Simulation summary

## ZnNbF6 (P21/c)
r²SCAN results
remark: the magnetic order is undecided
max. atomic moment: 0.49 μB
net magnetization: 0.10 T
energy of the lowest non-ferromagnetic order relative to the ferromagnetic state: 0.0 meV per magnetic atom

## CrTi3Se6S2 (Cm)
r2SCAN+rVV10 results
cell volume per atom: 20.9 Å^3/atom